[r2SCAN+rVV10] unsupported 6-cation-layer HfO2 (001) slab cleaved from the tetragonal P42/nmc phase, Miller indices referred to a 3.6 × 3.6 × 5.2 Å cell, 2 HCl adsorbed per 25 Å² surface cell on each side (remark: not checked against measurements): d_1,2 (cation layers numbered from the surface, mean of both surfaces) = 2.546 Å, d_2,3 (cation layers numbered from the surface, mean of both surfaces) = 2.581 Å, d_3,4 (cation layers numbered from the surface, mean of both surfaces) = 2.580 Å
[ωB97M-V/SMD//B3LYP-D4] aqueous cleavage of the Sn-O bond of Sn(OH)3-OIn(OH)2(H2O) (a cluster model of an oxide of In, Ga, Zn or Sn, such as IGZO or ITO) by HF with H3O⁺, extra explicit H2O: 3, etchant: 1 mol/L, preassociated, pathway: metal binds incoming ligand first (remark: this method missed its lab check; includes the metal's uptake of water; the metal may hold too few waters; forms with a further bridge, which can be much lower, were left out): electronic energy change on forming the reactant complex from the isolated reactants = -238.8 kJ mol⁻¹, electronic energy of the first transition state (Sn-F bond formation) relative to the separated reactants = -216.4 kJ mol⁻¹, E_el(intermediate) − E_el(separated reactants) with the bond intact and a new non-H2O ligand on the metal = -270.0 kJ mol⁻¹, TS2 electronic energy (Sn-O bond breaks, vs. free reactants) = -213.3 kJ mol⁻¹, electronic energy of the post-reaction complex with respect to the separated reactants = -232.9 kJ mol⁻¹
[r2SCAN+rVV10 on rescaled rev-vdW-DF2 geometries] Cl-substituted CoSi2(111) (Si-terminated, one Si → Cl, site depth 4.5 Å) (remark: the same calculation in rev-vdW-DF2 missed its lab check on pure metals; the thin clean slab is slightly more stable with its upper planes slid): energy to replace one silicon atom with chlorine, referred to gaseous HCl less half a molecule of H2 and to solid silicon = 3.55 eV, segregation energy relative to the equivalent site 6.1 Å below the surface (negative if this site is favored) = -0.03 eV
[PBEsol ΔSCF on r2SCAN+rVV10 geometries] Ru(0001), with a full layer of H in fcc hollows, C atom (in CH4, which has no bond to the surface; bonded to 4 H) of reacted CH3 (turned into CH4 (with H from the slab, with no bond to the surface)), coverage 0.99 per nm² (remark: other products may be lower): binding energy E_b of the carbon 1s level with respect to the Fermi energy after calibration to one experimental line = 283.97 eV
[harmonic transition-state theory on r2SCAN+rVV10//rev-vdW-DF2] CH3C(C)CH2* dissociation to CH3C(C)CH* + H* at the (110) surface of molybdenum (remark: the same calculation in rev-vdW-DF2 missed its lab check on barriers): log10 k_fwd (s⁻¹) at 200 °C = 9.8, log10 k_fwd (s⁻¹) at 300 °C = 10.5, log10 k_fwd (s⁻¹) at 400 °C = 11.0, log10 of the reverse rate constant in s⁻¹ at 300 °C, per site at unit coverages = 3.5
[r2SCAN+rVV10] single Ag adatom on suspended graphene with a Stone–Wales (55-77) defect (remark: this method missed its lab check; the atom heals the defect): transition-state energy for penetration relative to the free atom = 5.03 eV, formation energy of the pass-through transition state, referenced to bulk Ag = 8.20 eV, E_TS for penetration vs. adatom on the pristine sheet = 5.31 eV
[r2SCAN+rVV10] short-circuited capacitor of tetragonal P4mm BaTiO3(001) with Co-terminated CoAl(001) electrodes, 16 cation planes thick, ending in TiO2 below and BaO above, CsCl-type CoAl strained to fit the film, abrupt single-domain model, polarized toward the top interface, planes counted from the interface that the polarization points away from (remark: not checked against measurements): plane-resolved DOS at E = E_F in cation plane no. 13 = 0.048 per eV per cation, plane-resolved DOS at E = E_F in cation plane no. 14 = 0.0020 per eV per cation, plane-resolved DOS at E = E_F in cation plane no. 15 = 0.26 per eV per cation, plane-resolved DOS at E = E_F in cation plane no. 16 = 0.021 per eV per cation
[harmonic transition-state theory on optB88-vdW//rev-vdW-DF2] SiI3CH3* → CH3* + SiI3* on TiSi2(021) (C49, Si-term., a < c < b) (remark: the same calculation in rev-vdW-DF2 missed its lab check on barriers; the surface itself rearranges; an adsorbate has partly split; a lower path, on which other bonds change too, may exist; only an estimate, as no saddle converged): log10 of the reverse rate constant in s⁻¹ at 300 °C, per site at unit coverages = -1.5
[HSE06+rVV10 on r2SCAN+rVV10 geometries] one Ga atom on free-standing monolayer 1H-MoSe2 with one Se vacancy in the upper face (remark: the same calculation in r2SCAN+rVV10 missed its lab check): E_ads at the most favorable site, referenced to the isolated atom, positive for binding = 3.04 eV, transition-state energy for penetration relative to the free atom = 0.77 eV, lowest-energy-site energy with respect to an adatom on the pristine monolayer = -1.69 eV, E_TS for penetration vs. adatom on the pristine sheet = 2.12 eV
[PBEsol on HSE06 geometries] β-silicon nitride, Fe in an interstitial position, charge +1, spin 3/2, about S6 symmetry, nucleus: N with 3 Si at 1.75 to 1.76 Å, 2.44 Å from the atom with the most spin, mean of 6 alike: isotropic ¹⁴N hfcc = 2.65 MHz, dipolar hyperfine coupling T of ¹⁴N (A∥ = A_iso + 2T) = 0.73 MHz, ¹⁴N quadrupole coupling constant e²qQ/h = -1.31 MHz, N↑ − N↓ in the atom's Voronoi cell = 0.024 electrons
[LAK on r2SCAN geometries] amorphous oxide with a metal composition of In:Ga:Zn = 1:3:2, O atom (bonded to 2 In and 1 Ga; 3.81 Å from the defect) at an O vacancy holding one H (charge +1; as H on metal; the missing O was bonded to 1 In and 2 Ga; nearest metals Ga at 1.9 Å, Ga at 1.9 Å, In at 2.7 Å, Zn at 3.4 Å and In at 3.5 Å) (remark: such values missed their lab check; a learned potential made the glass): ¹⁷O QCC (C_Q) = 5.49 MHz
[r2SCAN+rVV10] CoCp(CO)2 adsorbed on Ge(100)-(2×1), with one H on each dimer atom, coverage 0.78 per nm², intact (remark: not checked against measurements): adsorption energy, defined as E(adsorbate/surface) − E(surface) − E(free adsorbate) = -0.46 eV
[LAK on r2SCAN geometries] amorphous InGaZnO4, O atom (bonded to 2 In and 2 Zn; 3.29 Å from the defect) at interstitial H (charge +1; as a hydroxyl; nearest metals Zn at 2.3 Å, Zn at 2.6 Å, Zn at 2.6 Å, Zn at 2.7 Å and Ga at 2.8 Å) (remark: such values missed their lab check; a learned potential made the glass): ¹⁷O QCC (C_Q) = -3.01 MHz
[RPBE//rev-vdW-DF2] CH3CH2CH2 adsorbed on Al-terminated Al3Ta(110) (remark: the same calculation in rev-vdW-DF2 missed its lab check): formation energy relative to CH4(g) and H2(g) = 2.35 eV
[RPBE//r2SCAN+rVV10] initially unpassivated RuAl(110) with chlorine adsorbed to an areal density of 8.0 atoms/nm², surface unit cell of 1.00 nm² (remark: r2SCAN+rVV10 missed its lab check on level shifts; r2SCAN+rVV10's magnetism here may be an artefact): Φ = 4.71 eV, change in surface work function compared with the surface before modification = 0.13 eV
[r2SCAN+SOC] Ca4Pd4Si3 in C2/c, r2SCAN structure, axes b < c < a: average Fermi velocity = 4.11 ×10⁵ m/s
[rev-vdW-DF2 on r2SCAN+rVV10 geometries] SiO2 (amorphous), one NO molecule, at the migration bottleneck of one glass model, inside a ring with 9 Si and 9 O members, centred 2.7 Å from the nearest atom before gas insertion, tightest contact 2.57 Å from guest N to host O (remark: not checked against measurements; a learned potential made the glass; the search can miss sites where the gas takes an electron or reacts): percolation barrier for permeation through the glass, measured from the free gas = -0.01 eV, E_a for diffusion (highest transition state on the easiest route through the glass vs. the most stable site) = 0.25 eV
[PBE0-D3(BJ)/SMD//B3LYP-D4 with no outer waters] the aqueous conversion of [Co(C2H3O2)(OH)(H2O)4] (octahedral, quartet, ligand bound by 1 carboxyl O) to [Co(C2H3O2)(OH)(H2O)3] (trigonal bipyramidal, quartet, ligand bound by 1 carboxyl O), balanced by liquid water; ligand, in any protonation state: acetate (remark: not checked against measurements): standard ΔG at 25 °C = -6.6 kJ mol⁻¹
[HSE06 on r2SCAN geometries] amorphous ternary oxide containing gallium and zinc in a mole ratio of 2 to 1, O atom (bonded to 2 Ga and 1 Zn at 1.85 to 2.05 Å), melt-quench model no. 2, without defects (remark: such values missed their lab check; a learned potential made the glass): ¹⁷O QCC (C_Q) = 5.16 MHz
[ωB97M(2)//PBE0-D3(BJ)] gas-phase reaction Si(NMe2)(OH)3 → Si(OH)3 + NMe2 (remark: not checked against measurements): bond-breaking enthalpy at 298 K = 432.3 kJ mol⁻¹
[HISS] C vacancy near the SiO2/4H-SiC(0001) and (000-1) interfaces, 5.8 Å into the 4H-SiC from interface 2, the C face, (000-1), of 4H-SiC against SiO2, at a site bonded to 4 Si, Fermi level at the VBM of 4H-SiC, against graphite (remark: one site in one model; not checked against measurements): E_f (q = +2) = 1.47 eV, E_f (q = +1) = 3.39 eV, E_f (q = 0) = 5.42 eV, E_f (q = -1) = 8.60 eV, E_f (q = -2) = 11.65 eV
[r2SCAN+rVV10] a-SiN:H ([H] = 20 at.%, cell composition Si44N62H26), reaction Si-H + NH3 → Si-NH2 + H2 of one molecule with one Si-H bond, single site chosen for low product energy, bond length: 1.49 Å, attacked Si coordination: 1 H + 3 N, leaving H coordination: 1 Si (remark: barely checked against measurements; the glass is a bond-switching model; probably about 0.2 eV too low, to judge by coupled cluster on molecules): transition-state energy relative to the gas-phase molecule and pristine glass = 1.97 eV, reaction barrier measured from the molecule's most stable state beside the bond = 2.66 eV
[LAK on r2SCAN geometries] 4H-SiC (P63mc) with a substitutional Al concentration of 3.0×10²¹/cm³ (6.25% of C lattice sites), periodically repeated neutral dopants, h site coordinated by 4 Si, r2SCAN lattice constants of the pristine host, site symmetry 3m, no SOC (remark: not checked against measurements; another form is close in energy, and other methods may prefer it): calculated mean energy of the second-lowest majority-spin impurity band in the gap (above the valence band edge) = 1.44 eV, calculated bottom of the second-lowest majority-spin impurity band in the gap (above the valence band edge) = 1.02 eV, calculated top of the second-lowest majority-spin impurity band in the gap (above the valence band edge) = 2.80 eV, filling of the second-lowest majority-spin impurity band in the gap = 97 %, share on Al of the second-lowest majority-spin impurity band in the gap = 23 %, percentage of the second-lowest-energy majority-spin dopant-induced gap band residing on atoms next to aluminum = 33 %
[HSE06] bixbyite indium(III) oxide in Ia-3, cubic, Y replacing In, lowest-energy configuration for each charge state (remark: not checked against measurements): lowest eigenvalue of the elastic dipole tensor in charge state 0 (positive for lattice expansion) = 3.5 eV, middle principal value of the elastic dipole tensor P_ij at q = 0 (positive = expands the crystal) = 5.2 eV, largest eigenvalue of the defect force-dipole tensor at charge 0 (positive when the defect expands the lattice) = 6.1 eV
[r2SCAN+rVV10] bare (110) face of tungsten, reaction HfCp(NMe2)3 → C11H22HfN3* + H* (by C-H scission; HfCp(NMe2)3 = (cyclopentadienyl)tris(dimethylamido)hafnium) at a full inhibitor layer of benzotriazole (bound by benzotriazole → C6H5N3*; 2.0 per nm²), 1.48 nm² surface unit cell (remark: not checked against measurements; a product has no bond to the surface, and might desorb): reaction energy from the separated reactants to the adsorbed products = -0.49 eV
[r2SCAN with semicore states] amorphous In-Ga-Zn oxide (In:Ga:Zn = 4:1:1), O atom (bonded to 2 In and 1 Zn at 1.91 to 2.11 Å), defect-free, quenched sample 2 (remark: such values missed their lab check; a learned potential made the glass): ¹⁷O QCC (C_Q) = 5.57 MHz
[CCSD(T)//ωB97X-D3(BJ)] the gas-phase dissociation SnMe3(SiH3) → SnMe2(SiH3) + CH3 (remark: not checked against measurements): BDE at 0 K = 2.92 eV
[ωB97M-V/SMD//B3LYP-D4] the aqueous cleavage of the Si-Si bond of Si(SiH3)(NH2)(OH)-SiH3 (a cluster model of silicon with nitrogen) by water, 3 further explicit waters, in pure water, associative path (remark: this method missed its lab check): maximum Gibbs energy rise from the reactants or any minimum to a later transition state at 25 °C = 72.7 kJ mol⁻¹, base-10 logarithm of the per-bond Eyring rate (s⁻¹) in neat water at 25 °C = 0.1
[LDA] Pca2₁ Hf0.5Zr0.5O2 with Lu on 12.5% and Nb on 12.5% of the cation sites, fully relaxed Hf12Zr12Lu4Nb4O64 supercell, one special quasi-random structure (remark: not checked against measurements): average high-frequency dielectric constant ε_∞ = 5.50
[PBEsol] antipolar orthorhombic Hf0.5Zr0.5O2 (space group Pbca) in which gadolinium and gallium substitute for 6.25% and 6.25% of the cations, respectively, and 3.12% of the oxygen sites are left empty to compensate, fully relaxed Hf14Zr14Gd2Ga2O62 supercell, one special quasi-random structure (remark: not checked against measurements; 4f levels left out): calculated energy band gap (counting any defect levels) = 3.7 eV
[PBEsol] cubic intermetallic Cd3In in Pm-3m, cubic (remark: the lattice has imaginary phonons at 295 K in one or more functionals): lattice parameter along the a axis = 4.4498 Å
[a collision-limit estimate on PBE0-D3(BJ)] gas-phase reaction InF3(PMe3) → InF3 + PMe3 (remark: not checked against measurements): log10 k_∞ (s⁻¹), upper bound, 200 °C = -0.8, log10 k_∞ (s⁻¹), upper bound, 300 °C = 2.4, log10 k_∞ (s⁻¹), upper bound, 400 °C = 4.6